First-principles data

NbSiC2 (P3m1) was studied in PET-OMat-S (machine-learned potential), where its lowest optical phonon at the zone centre (negative if imaginary) equals 40.79 cm⁻¹.

An ultrathin sheet of ordered WSe0.5Te1.5 (+3% uniaxial strain in its plane, at right angles to a shortest lattice vector) was studied in rev-vdW-DF2, where its lowest optical phonon at the zone centre (negative if imaginary) equals 69.31 cm⁻¹.

Within DFT-PBE, Ni2CuSn (Amm2) is found to have a lowest optical phonon at the zone centre (negative if imaginary) of 84.00 cm⁻¹.

Within MACE-MPA-0 (machine-learned potential), Ag3Au3Sn2 (P-6m2) is found to have a lowest optical phonon at the zone centre (negative if imaginary) of 28.62 cm⁻¹.

lanthanum yttrium oxide (P-3m1) (+1% biaxial strain in the (10-10) plane) was studied in DFT-PBEsol, where its lowest optical phonon at the zone centre (negative if imaginary) equals 68.85 cm⁻¹.

SrAg2BiP (I4mm) was studied in PET-OMat-S (machine-learned potential), where its lowest optical phonon at the zone centre (negative if imaginary) equals 59.05 cm⁻¹.

Within PET-OMAD-S (machine-learned potential), an ultrathin sheet of molybdenum disulfide (+0.8% biaxial strain in its plane) is found to have a lowest optical phonon at the zone centre (negative if imaginary) of 261.6 cm⁻¹.

Within MACE-MPA-0 (machine-learned potential), Fe2CoMn (P4/mmm) is found to have a lowest optical phonon at the zone centre (negative if imaginary) of 54.52 cm⁻¹.

NaMgAs (P4/nmm) (-1.5% uniaxial strain along [001]) was studied in DFT-PBE, where its lowest optical phonon at the zone centre (negative if imaginary) equals 79.87 cm⁻¹.

Within GFN1-xTB (tight binding), ordered Ga0.5Al0.5As (P3m1) (-2.4% biaxial strain in the (0001) plane, other dimensions held) is found to have a lowest optical phonon at the zone centre (negative if imaginary) of 35.71 cm⁻¹.

Nb6GaPb (Pm-3) was studied in MACE-MPA-0 (machine-learned potential), where its lowest optical phonon at the zone centre (negative if imaginary) equals 57.20 cm⁻¹.

Within CHGNet 0.3.0 (machine-learned potential), ordered CdS0.5Te0.5 (P4/mmm) is found to have a lowest optical phonon at the zone centre (negative if imaginary) of -111.5 cm⁻¹.

Ga3Al2Sb3Bi2 (R3m) was studied in PET-OMat-S (machine-learned potential), where its lowest optical phonon at the zone centre (negative if imaginary) equals 28.67 cm⁻¹.

hcp palladium (P63/mmc) was studied in DFT-r2SCAN, where its lowest optical phonon at the zone centre (negative if imaginary) equals 62.56 cm⁻¹.

YGa2Al3N6 (P3m1) was studied in PET-OMAD-S (machine-learned potential), where its lowest optical phonon at the zone centre (negative if imaginary) equals 22.10 cm⁻¹.

GaAlP2 (P-4m2) was studied in DFT-r2SCAN, where its lowest optical phonon at the zone centre (negative if imaginary) equals 130.0 cm⁻¹.